Simulation summary

r2SCAN predicts that the (100) facet of K2InCl5·H2O in Pnma, orthorhombic (outermost layer 2 H, subsurface O, Cl and 2 Cl) has an outward relaxation of surface H atoms relative to the slab center of -0.14 Å.

r2SCAN predicts that the (100) facet of TbNiGa in Pnma, orthorhombic (outermost layer Tb, subsurface Ga) has an outward relaxation of surface Tb atoms relative to the slab center of -0.22 Å.

r²SCAN+rVV10 predicts that the (31-1) facet of Ba2Cu2HfSe5 in C2/m, monoclinic (outermost layer Cu, subsurface Ba) has an outward relaxation of surface Cu atoms relative to the slab center of -0.68 Å.

r²SCAN+rVV10 gives the (010) facet of lithium tetrabromogallate in P21/c, monoclinic (outermost layer Li, subsurface Br) an outward relaxation of surface Li atoms relative to the slab center of -1.25 Å.

r2SCAN gives the (10-1) facet of PtAu(SO4)2 in C2/m, monoclinic (outermost layer O, subsurface 3 O) an outward relaxation of surface O atoms relative to the slab center of -0.04 Å.

r2SCAN gives the (01-12) facet of Sr3LaRhO6 in R-3c, rhombohedral (outermost layer half a plane of SrLa, subsurface O) (remark: The ionisation energy lies outside the usual range, so it may be wrong) an outward relaxation of surface Sr atoms relative to the slab center of -0.20 Å and an outward relaxation of surface La atoms relative to the slab center of 0.02 Å.

r2SCAN gives the (10-14) facet of calcium zirconate in R-3c, rhombohedral (outermost layer O, subsurface CaZrO) an outward relaxation of surface O atoms relative to the slab center of -0.29 Å.

r2SCAN predicts that the (10-10) facet of RbAu5 in P6/mmm, hexagonal (outermost layer half a plane of RbAu, subsurface Au) has an outward relaxation of surface Rb atoms relative to the slab center of 0.15 Å and an outward relaxation of surface Au atoms relative to the slab center of -0.19 Å.